{"formula": "Rh2HfIn intermetallic", "sg": "No. 139", "case": "(112) surface plane", "xc": "DFT (r2SCAN)", "surface energy σ [J m⁻²]": 1.60}